Calculated properties

[DFT (r2SCAN)] Ni2Sc2O7 (#227): Ni–O nearest-neighbor distance = 1.85 Å, Sc–O nearest-neighbor distance = 2.05 Å
[DFT (r2SCAN)] Mg3IrO6 (R-3): Ir–O nearest-neighbor distance = 1.92 Å, Mg–O nearest-neighbor distance = 2.02 Å